Calculated properties

| crystal | space group | system | theory | remark | result |
|---|---|---|---|---|---|
| HfPdCu | I4mm | - | r²SCAN | - | formation energy per atom -0.54 eV atom⁻¹ |
| FeIrNi6 | P4/mmm | - | WC | - | DOS within ~0.2 eV of E_F 1.483 states/eV per atom; spin polarization around the Fermi energy -44.79 %; largest on-site spin moment 2.867 Bohr magnetons |
| NiSeO3 (nickel selenite) | Pnma | biaxially strained by -4.5% in the (001) plane, cell otherwise fixed | r2SCAN+rVV10 | not the ground state | net magnetic moment μ 0.40 μ_B/atom |
| Nb3VO10 | Pm | - | GGA-PBEsol | - | hole eff. mass (directional harmonic avg.) 2.142 m_0 |